Computed values

r²SCAN with HSE06 band edges gives a Ce dopant on a Ta site in orthorhombic TaCsB$_2$O$_6$ (Pmn2$_1$, orthorhombic) a number of singly occupied orbitals in the +1 charge state of 0.00, a number of singly occupied orbitals in the 0 charge state of 1, a number of singly occupied orbitals in the -1 charge state of 0.00 and a number of singly occupied orbitals in the -2 charge state of 1.

r²SCAN with HSE06 band edges predicts that the Sn vacancy in orthorhombic SnSrO$_3$ (Cmcm, orthorhombic) has a number of singly occupied orbitals in the -4 charge state of 0.00.

r²SCAN with HSE06 band edges predicts that the Au vacancy in tetragonal Au$_2$BaO$_4$ (I4$_1$/a, tetragonal) has a number of singly occupied orbitals in the +1 charge state of 0.00, a number of singly occupied orbitals in the 0 charge state of 1, a number of singly occupied orbitals in the -1 charge state of 0.00, a number of singly occupied orbitals in the -2 charge state of 1 and a number of singly occupied orbitals in the -3 charge state of 0.00.

r²SCAN with HSE06 band edges gives the Ba vacancy in tetragonal PtLa$_2$BaO$_5$ (P4/mbm, tetragonal) (remark: further charges may be stable) a number of singly occupied orbitals in the -1 charge state of 1 and a number of singly occupied orbitals in the -2 charge state of 0.00.

r²SCAN with HSE06 band edges gives P vacancy in MgCdSi2P4 (I-4) a number of singly occupied orbitals in the +3 charge state of 0.00, a number of singly occupied orbitals in the +2 charge state of 1, a number of singly occupied orbitals in the +1 charge state of 0.00, a number of singly occupied orbitals in the 0 charge state of 1 and a number of singly occupied orbitals in the -1 charge state of 0.00.

r²SCAN+rVV10 with HSE06 band edges predicts that the vanadium vacancy in monoclinic V$_2$O$_5$ (C2/m, monoclinic) (remark: further charges may be stable) has a number of singly occupied orbitals in the +1 charge state of 0.00, a number of singly occupied orbitals in the -1 charge state of 2, a number of singly occupied orbitals in the -2 charge state of 1 and a number of singly occupied orbitals in the -5 charge state of 0.00.

r²SCAN with HSE06 band edges gives As on Te's site in AgAsTeO6 (P-31c) (remark: further charges may be stable) a number of singly occupied orbitals in the 0 charge state of 1 and a number of singly occupied orbitals in the -1 charge state of 0.00.

r²SCAN+rVV10 with HSE06 band edges predicts that a Ti interstitial defect in 2H-WSe$_2$ (P6$_3$/mmc, hexagonal) (remark: further charges may be stable) has a number of singly occupied orbitals in the +2 charge state of 2 and a number of singly occupied orbitals in the +1 charge state of 3.

r²SCAN with HSE06 band edges gives a Mo dopant on a Sb site in trigonal BaSb$_2$O$_6$ (P$\bar{3}$1m, trigonal) a number of singly occupied orbitals in the +1 charge state of 0.00 and a number of singly occupied orbitals in the 0 charge state of 1.

r²SCAN with HSE06 band edges predicts that a W interstitial defect in orthorhombic Si$_2$CN$_4$ (Aea2, orthorhombic) (remark: further charges may be stable) has a number of singly occupied orbitals in the +3 charge state of 1, a number of singly occupied orbitals in the +2 charge state of 0.00, a number of singly occupied orbitals in the +1 charge state of 1, a number of singly occupied orbitals in the 0 charge state of 0.00, a number of singly occupied orbitals in the -1 charge state of 1 and a number of singly occupied orbitals in the -3 charge state of 1.

r²SCAN+rVV10 with HSE06 band edges predicts that O vacancy in C11H13ClN2O2 (P21) (site 2a at 0.41 0.95 0.15) has a number of singly occupied orbitals in the 0 charge state of 0.00 and a number of singly occupied orbitals in the -1 charge state of 1.

r²SCAN with HSE06 band edges gives an As dopant on a S site in monoclinic TaKS$_5$ (P2$_1$/c, monoclinic) (Wyckoff 4e, x = 0.45, y = 0.08, z = 0.05) a number of singly occupied orbitals in the +1 charge state of 0.00, a number of singly occupied orbitals in the 0 charge state of 1 and a number of singly occupied orbitals in the -1 charge state of 0.00.

r²SCAN+rVV10 with HSE06 band edges gives a F dopant on an O site in monoclinic PdGeO$_4$ (C2/m, monoclinic) (4i position, fractional coordinates 0.11, 0, 0.38) a number of singly occupied orbitals in the +1 charge state of 0.00 and a number of singly occupied orbitals in the 0 charge state of 1.

r²SCAN+rVV10 with HSE06 band edges gives Al on Ti's site in Ba2TiS4 (P21/m) a number of singly occupied orbitals in the +1 charge state of 0.00, a number of singly occupied orbitals in the 0 charge state of 1 and a number of singly occupied orbitals in the -1 charge state of 0.00.

r²SCAN with HSE06 band edges predicts that a C dopant on a N site in orthorhombic Si$_2$ON$_2$ (Cmc2$_1$, orthorhombic) has a number of singly occupied orbitals in the +1 charge state of 0.00, a number of singly occupied orbitals in the 0 charge state of 1 and a number of singly occupied orbitals in the -1 charge state of 0.00.

r²SCAN with HSE06 band edges predicts that a P dopant on a Si site in monoclinic ZnCu$_2$SiTe$_3$S (Cm, monoclinic) has a number of singly occupied orbitals in the +1 charge state of 0.00, a number of singly occupied orbitals in the 0 charge state of 1 and a number of singly occupied orbitals in the -1 charge state of 0.00.